Computed values

| crystal | system | functional | remark | electronic energy of the reactant complex relative to the separated reactants [kJ/mol] | electronic energy of the transition state relative to the separated reactants (Ga-O breaks) [kJ/mol] | electronic energy of the product complex relative to the separated reactants [kJ/mol] |
|---|---|---|---|---|---|---|
| NH$_3$-promoted aqueous-phase hydrolysis of the Ga-O linkage in the Ga(OH)$_2$(H$_2$O)-OGa(OH)$_2$(H$_2$O) cluster representing Ga$_2$O$_3$ | 3 further explicit waters, etchant at 1 mol/L, hydrolysis | ωB97M-V/SMD//B3LYP-D4 | this method missed its lab check; includes the metal's uptake of water; the metal may hold too few waters; forms with a further bridge, which can be much lower, were left out | -116.8 | -87.3 | -99.3 |